Simulation summary

Calculations on 1H-AlCaSi [P-6m2, #187] with phonons alone in r2SCAN, at 300 K yield an electronic mean free path ℓ at T = 300 K of 4.2 nm.

Calculations on FI2KO5 [Pc, #7] with r2SCAN meta-GGA yield a ΔHf of -0.87 eV atom⁻¹.

With optB86b-vdW, we obtain for ZrICl4 [C2] a ρ_calc of 3.04 g/cc.

Calculations on CuGePSe [R3m, #160] with r2SCAN meta-GGA yield a ρ_calc of 5.02 g/cc, a formation energy ΔEcp relative to the most competing phases of 24 meV atom⁻¹, a cohesive energy Ec of 3.62 eV atom⁻¹ and a DOS(EF) of 0.12 per eV per atom.